Computed values

Within HSE06 on r2SCAN+rVV10 geometries, Hf0.5Zr0.5O2:Sn (Pca2₁, Sn on 6.25% of cation sites) (epitaxially strained to the (111) plane of the polar phase at +2% biaxial strain, in its own lowest-energy orientation, single Hf15Zr15Sn2O64 SQS) (remark: not checked against measurements) is found to have a computed energy band gap (counting any defect levels) of 5.43 eV. Within HSE06 on r2SCAN+rVV10 geometries, wurtzite GaN with Ca on 8.33% of the cation sites and Ti on 8.33% of the cation sites ((0001) film at +2% biaxial strain, one quasi-random Ga40Ca4Ti4N48 cell, uniform polarization reversal through the layered hexagonal structure) is found to have a computed energy band gap (at the transition state) of 2.69 eV. (La, V):HfO2, antipolar orthorhombic Pbca, La/(all cations) = 6.25%, V/(all cations) = 6.25% (fully relaxed Hf28La2V2O64 supercell, one special quasi-random structure) was studied in DFT-LDA (remark: not checked against measurements), where its computed energy band gap (counting any defect levels) equals 1.53 eV. an SnS-type monolayer of PbSnSeTe (Sn and Te above, Pb and Se below) (relaxed from a polar start) was studied in HSE06 on r2SCAN+rVV10 geometries (remark: not checked against measurements), where its computed energy band gap equals 1.02 eV. wurtzite Zn0.67Mg0.33O with 4.17% of the anions replaced by Se (fully relaxed Zn32Mg16O46Se2 supercell, one special quasi-random structure) was studied in HSE06 on r2SCAN+rVV10 geometries (remark: this method missed its lab check), where its computed energy band gap (counting any defect levels) equals 2.82 eV. Within HSE06 on r2SCAN+rVV10 geometries, zinc blende AlN with Li on 12.5% of the cation sites and Hf on 25% of the cation sites (stress-free, one quasi-random Al30Hf12Li6N48 cell) (remark: this method missed its lab check) is found to have a computed energy band gap (counting any defect levels) of 1.67 eV. monoclinic (P21/c) ZrO2 with Si on 3.12% of the cation sites and Sn on 3.12% of the cation sites (stress-free, one quasi-random Zr30SiSnO64 cell) was studied in r2SCAN+rVV10 (remark: not checked against measurements), where its computed energy band gap (counting any defect levels) equals 4.09 eV. tetragonal (P42/nmc) HfO2 co-doped with 6.25 at.% Ca and 12.5 at.% Ta (cation basis) (fully relaxed Hf26Ta4Ca2O64 supercell, one special quasi-random structure) was studied in HSE06 hybrid DFT (remark: not checked against measurements; the tetragonal cell is distorted, and is tetragonal only on average), where its computed energy band gap (counting any defect levels) equals 5.54 eV.